Calculated properties

crystal & symmetry & case & method & remark & result \\
\hline
free-standing (010) slab of polar orthorhombic (Pca21) ZrO$_{2}$ with 8 cation layers & - & polar axis c, with 2 × (O replaced by 2 F) on each face per 27 Å² cell & one-shot HSE06 on r²SCAN+rVV10 orbitals and geometries & this method missed its lab check; the k-mesh can miss a band edge & IP (bulk VBM, average of both sides) 8.63 eV \\
aqueous oxidation of the Si-As bond of Si(OH)3-AsH2 (a cluster model of arsenic-doped silicon) by peracetic acid & - & 3 further explicit waters, etchant at 1 mol/L, multistep oxidation & r²SCAN-D4/SMD//B3LYP-D4 & this method missed its lab check; B3LYP-D4 and ωB97M-V disagree, so the saddle may be misplaced & Gibbs free energy of activation ΔG‡ at 25 °C for the greatest climb from the reactants or any previously reached minimum 39.8 kJ/mol; log10 of the pseudo-first-order Eyring rate constant per bond in s⁻¹ at 25 °C and 1 mol/L etchant 5.8 \\
bare NiAl(110) & - & I atom (in I3Ti; bonded to Ti; one of 2 alike) of reacted TiI4 (split into I3Ti (on Ni) and I (on Al and Ni)), coverage 1.08 per nm² & PBEsol ΔSCF on r²SCAN+rVV10 geometries & its lab check passed, but had no case like this; other products may be lower & Fermi-referenced I 3d5/2 XPS binding energy calibrated to a single measured peak 619.62 eV \\
reaction Al(acac)(CH3)* → Al(acac)* + CH3* on Rh(211) & - & acac: acetylacetonate & optB88-vdW//rev-vdW-DF2 & the same calculation in rev-vdW-DF2 missed its lab check & forward activation barrier from the adsorbed reactant 0.13 eV \\
4-atom Ag cluster on the bare GaAs(110) surface & - & unreacted with the surface & GGA-PBEsol & the same calculation in r2SCAN+rVV10 missed its lab check; the flat form isn't level & energy of the heaped or upright form less the flat-lying form 1.13 eV \\
gaseous SiHEt3 & - & name: triethylsilane & binary-encounter-Bethe (BEB) theory on Hartree-Fock orbitals with an ωB97M-V threshold & not checked against measurements & peak electron-impact total ionization cross section (TICS) 20.4 Å²; electron energy at the ionization cross section maximum 72 eV \\
one Pd atom on free-standing pristine monolayer 1H-MoS2, at 6% biaxial tension & - & - & HSE06+rVV10 on r²SCAN+rVV10 geometries & the same calculation in r2SCAN+rVV10 missed its lab check & binding energy at the global-minimum site with respect to the free atom, positive if bound 2.49 eV; transition-state energy relative to the isolated atom, for passage through the sheet -0.53 eV \\
C & Fd$\bar{3}$m, cubic & point defect $\mathrm{N_{i}}$, charge 0, spin 1/2, about C2v symmetry, nucleus: C with 4 C at 1.50 to 1.55 Å, 2.22 Å from the atom with the most spin, mean of 4 alike & r²SCAN on HSE06 geometries & - & N↑ − N↓ in the atom's Voronoi cell 0.031 electrons \\
amorphous InGaZnO$_{4}$ with a low mass density of 5.24 g cm⁻³ & - & O atom (bonded to 2 In and 1 Ga; 2.81 Å from the defect) at interstitial H (charge -1; as H on metal; nearest metals In at 1.8 Å, Zn at 2.7 Å, Zn at 2.7 Å, Ga at 2.9 Å and Ga at 3.3 Å) & r²SCAN & not checked against measurements; a learned potential made the glass; usually not the lowest form at this charge; without the cell's charged background, about 0.2 eV higher per unit of positive charge; with the core hole its sign may differ & initial-state O 1s core-level binding energy shift relative to the O average in the defect-free film -0.07 eV; initial-state O 1s core-level shift (CLS) from the same atom's binding energy in the pristine structure -0.60 eV \\
the gas-phase reaction WCl5 + Si(NH2)4 → W(NHSi(NH2)3)Cl4 + HCl & - & second reactant: a molecular model of an amino group; surface modeled: silicon nitride & ωB97X-D3(BJ) (ωB97X-V for some structures) & another of the model's groups binds in the highest saddle, which may lie too low & transition-state entropy at 298 K and 1 bar (relative to the separated reactants, doublet path, step 2 of 2) -191.6 J/(mol K); zero-point contribution to the transition-state enthalpy (relative to the separated reactants, doublet path, step 2 of 2) 7.0 kJ/mol \\
reaction 2 Ir(C2H4)2Cp(g) + 9 AlH3(N(CH3)3)(g) → Ir2Al9(s) + 2 CpH(g) + 9 N(CH3)3(g) + 4 C2H4(g) + 25/2 H2(g) & - & - & r²SCAN+rVV10//rev-vdW-DF2 & this method missed its lab check, putting depositions too far uphill & reaction energy from total electronic energies -5.45 eV; Δ$_{r}$G at 200 °C, p$_{i}$ = 1 bar for every gas -16.01 eV; Δ$_{r}$G at 300 °C, p$_{i}$ = 1 bar for every gas -18.07 eV; Δ$_{r}$G at 400 °C, p$_{i}$ = 1 bar for every gas -20.14 eV \\
gaseous InEtCl2 & - & name: dichloro(ethyl)indium & ωB97M-V without VV10//ωB97X-D3(BJ) & - & dipole moment 3.93 D \\